First-principles data

Formula & Space group & Case & Theory & Remark & Result \\
\hline
RbScS2 & - & (11-20)-oriented film, approximately 10 Å thick, with K on the outermost Rb sites & DFT (PBEsol) & - & electron affinity (EA) 2.8 eV \\
TaNb2WCo12 & P3m1, trigonal & vanadium-for-Nb substitution (site 1 of 2), 1 out of 6 & HSE06 hybrid DFT & - & N(E) within ~0.4 eV of E_F 0.454 states/eV per atom \\
ordered Sc0.25Al0.75N & Amm2, orthorhombic & neutral vacant Al site (Va(Al)) (site 1 of 2), 64-atom simulation cell, with respect to the elemental phases & OFR2 & doubtful: it includes the strain energy of another functional's geometry & formation energy E_f 8.8 eV \\
Ag5Cu & P-3m1 & - & r2SCAN meta-GGA & - & N(E) within ~0.4 eV of E_F 0.242 states/eV per atom \\
β-ZrSi & Cmcm & Al substituting for Si, 1 in 12 & PET-MAD-S 1.6 (machine-learned potential) & - & substitution energy E_sub 0.8 eV \\
SrAl2S4 & Cccm, orthorhombic & - & rSCAN & - & computed energy band gap 4.3 eV \\
Nb5C2 & C2/c, monoclinic & (001) slab, film thickness 13.6 Å & DFT (PBEsol) & - & WF 3.5 eV \\
Fe2Al & I4_1/amd, tetragonal & (001) slab, film thickness 22.3 Å & GAM & - & N(E) within ~0.2 eV of E_F 0.696 states/eV per atom; degree of spin polarisation around E_F -43.43 %; largest atomic spin magnetic moment 2.656 μB \\